We ran DFT-PBE on the neutral Ag vacancy (V_Ag) in monoclinic AgCu₂Sn in P2₁/m (periodic cell with 32 atoms) and found that its electronic density of states near the Fermi level (within about 0.4 eV) is 0.263 states/eV per atom.

When the (0001) face of hexagonal Mn₃Sn in P6₃/mmc (film thickness 6.5 Å) is calculated with DFT-PBE, the magnetization M is 2.5 μ_B/atom.

When the (110) face of B2 NiAl in Pm3̄m (film thickness 4.1 Å) is calculated with DFT-PBE, the mean NN distance is 2.477 angstrom, the film thickness (nucleus to nucleus) is 2.120 angstrom and the minimum nearest-neighbour distance is 2.477 angstrom.

When rhombohedral MgGeTiSnO₆ in R3 is calculated with DFT-HSE06, the theoretical bandgap energy is 2.3 eV.

We ran DFT-PBE on the (100) face of FeB-type HfSi (film thickness 6.8 Å) (remark: doubtful: it includes the strain energy of another functional's geometry) and found that its γ_surf is 2.4 J/m^2.

When a two-dimensional crystal of CdO is calculated with DFT-PBE, the work function φ is 4.3 eV.

When the (100) face of orthorhombic CoNiSi₄ in Pmmn (film thickness 3.8 Å) is calculated with DFT (LDA), the γ_surf is 1.9 J/m^2.

We ran MACE-MPA-0+D3(BJ) (machine-learned potential) on trigonal ordered SnSe₀.₂₅S₁.₇₅ in P3m1 and found that its bulk modulus B0 is 40 GPa.

When cubic Mo₆AlPt in Pm3̄ is calculated with DFT-r2SCAN, the electronic density of states near the Fermi level (within about 0.4 eV) is 0.614 states/eV per atom.

We ran DFT-PBEsol on the (0001) face of trigonal MnCo₂ in P3̄m1 (film thickness 5.9 Å) (remark: doubtful) and found that its theoretical bandgap energy is 0.0 eV.

When monoclinic SnPb₃Ge₄Si₄ in Cm is calculated with DFT-PBEsol, the electronic density of states near the Fermi level (within about 0.4 eV) is 0.101 states/eV per atom and the E_mix (ref. SnGeSi and PbGeSi, both Cm) is 9.313 meV per atom.

When monoclinic Hg₄TiGeSe₈ in C2 is calculated with DFT-PBEsol, the hole conductivity effective mass (directional harmonic mean) is 0.894 m_e and the E_mix (ref. Hg₂GeSe₄ and Hg₂TiSe₄, both I4̄) is -0.077 meV per atom.

We ran DFT (LDA) on hexagonal Cs₃AgO in P6₃/mmc (remark: doubtful) and found that its hole conductivity effective mass (directional harmonic mean) is 6.896 m_e.

We ran DFT-PBEsol on Ba at the La position (Ba_La) in tetragonal LaRh₂B₂C in I4/mmm (1/5 substitution) and found that its electronic density of states near the Fermi level (within about 0.4 eV) is 0.421 states/eV per atom.

When GaAl in C2/m is calculated with DFT-r2SCAN, the electronic density of states near the Fermi level (within about 0.2 eV) is 0.367 states/eV per atom and the average band velocity magnitude at EF is 13.38 10⁵ m/s.

When orthorhombic ordered Ta₀.₇₅Nb₀.₂₅W in Pmmm is calculated with DFT-r2SCAN, the electronic density of states near the Fermi level (within about 0.4 eV) is 0.712 states/eV per atom and the E_mix (ref. Ta₃W₅ and Ta₃Nb₅, both Pmmm) is -8.560 meV per atom.

When the (010) face of orthorhombic PtNiGeSi in Pmc2₁ (film thickness 5.9 Å) is calculated with DFT-PBEsol, the electronic density of states near the Fermi level (within about 0.2 eV) is 0.489 states/eV per atom.

When C at the N position (C_N) (next to 3 Hf and 3 Ti) in monoclinic Hf₂Ti₃NbN₆ in C2/m (doped with 16.7% carbon) is calculated with DFT-PBEsol, the electronic density of states near the Fermi level (within about 0.4 eV) is 0.365 states/eV per atom.

When monoclinic Ta₃NbAsP₃ in Cm is calculated with DFT-r2SCAN, the average distance d_avg from Nb to the 6 nearest atoms is 2.556 angstrom and the average distance d_avg from Ta to the 6 nearest atoms is 2.556 angstrom.

When a two-dimensional crystal of monoclinic HfSnS₂Se₂ in P2/m (1-layer) is calculated with PBE+D3(BJ) (remark: doubtful), the electronic density of states near the Fermi level (within about 0.2 eV) is 0.127 states/eV per atom.

When the (112̄0) face of hexagonal NbMoB₄ in P6/mmm (film thickness 7.7 Å) is calculated with DFT-PBEsol, the γ_surf is 2.7 J/m^2.

We ran DFT-PBE on Ta at the Ti position (Ta_Ti) in Ti₂AlC MAX phase (1/16 substitution) (remark: doubtful: it includes the strain energy of another functional's geometry) and found that its substitution energy E_sub is 0.0 eV.

We ran DFT (LDA) on the (11-20) surface of Al2NP in P3m1 (7.0 Å film) and found that its theoretical bandgap energy is 1.5 eV.

When Al4HfZrO10 in Amm2 is calculated with MACE-MPA-0 (machine-learned potential) (remark: doubtful: the cell and its end members may not have kept one structure), the E_mix (ref. Al₂ZrO₅ and Al₂HfO₅, both Cmcm) is -0.140 meV per atom.